Simulation summary

formula  symmetry  method  density ρ [g cm⁻³]
Ca₂AlRhO₆  C2/m  r2SCAN  4.75
BiSnF₅  C2/c  r2SCAN  5.01